Simulation summary

1. methylated amorphous SiO2 (a model of SiOCH), with 2.8 Si-CH3 and 1.4 OH per nm², carrying the product of O-H* + CoCp(CO)2 → O-Co(CO)2* + CpH, reaction Co(CO)2* + H2 → Co(CO)(H2)* + CO (with the co-reactant's H-H bond parted), 1.45 nm² supercell: r2SCAN+rVV10 (remark: one patch of a glass that a learned potential made; the slab may have a lower form) r(Co–H) for the bond formed, product structure 1.42 angstrom
2. O-Co(C₅H₅)*-modified a-Al₂O₃ (7.2 OH per square nanometre), the chemisorbed product of O-H* + CoCp2 → O-Co(C₅H₅)* + CpH, reaction Co(C5H5)* + H2 → CoH* + CpH, 1.11 nm² supercell: r2SCAN+rVV10 (remark: its electronic state is in doubt; one patch of a glass that a learned potential made; the precursor's own reaction is doubtful; the reference surface isn't in its lowest form; the reference surface relaxed to a lower form; the slab has a lower form; the surface rearranged as it relaxed) r(Co–H) for the bond formed, product structure 1.57 angstrom